First-principles data

According to PET-OMAD-S (machine-learned potential), trigonal MoN2W (P-3m1, no. 164) (biaxially strained by +3% in the (11-20) plane) has an energy relative to the unstrained structure of 37.09 meV atom⁻¹ and an average in-plane stress (tensile positive) of 19.94 GPa.
At the PET-OMat-S (machine-learned potential) level, trigonal Al3In5N8 (P3m1, no. 156) ((0001) in-plane biaxial strain of +1.6%, no out-of-plane cell relaxation) shows an energy relative to the unstrained structure of 7.070 meV atom⁻¹ and an average in-plane stress (tensile positive) of 4.850 GPa.
According to SevenNet-l3i5 (machine-learned potential), Sn2Si3Ge5 (R3m) (+6.75% shear strain between [010] and [001]) has an energy relative to the unstrained structure of 9.100 meV atom⁻¹ and a shear stress τ of 1.740 GPa.
At the DFT-r2SCAN level, HgZn3S4 (P-4m2) (-2.4% biaxial strain in the (001) plane) shows an energy relative to the unstrained structure of 6.206 meV atom⁻¹ and an average in-plane stress (tensile positive) of -2.017 GPa.
According to PBE+D3(BJ), hexagonal STeW (P-6m2, no. 187) (under uniaxial strain of +2.4% in the [11-20] direction) has an energy relative to the unstrained structure of 6.081 meV atom⁻¹ and an axial stress under uniaxial loading (tensile positive) of 4.004 GPa.
At the DFT-PBE level, monoclinic Pb5S4Se2Sn (C2/m, no. 12) (under uniaxial strain of -1.5% in the [010] direction) shows an energy relative to the unstrained structure of 1.218 meV atom⁻¹ and an axial stress under uniaxial loading (tensile positive) of -0.908 GPa.
According to PET-OMat-S+D3(BJ) (machine-learned potential), HfTiO4 (P-421m) (-1.6% biaxial strain in the (110) plane) has an energy relative to the unstrained structure of 10.97 meV atom⁻¹ and an average in-plane stress (tensile positive) of -9.917 GPa.
According to DFT-PBEsol, orthorhombic Al6CoNiRu4 (Cmmm, no. 65) (biaxially strained by +1% in the (001) plane) has an energy relative to the unstrained structure of 2.664 meV atom⁻¹ and an average in-plane stress (tensile positive) of 3.252 GPa.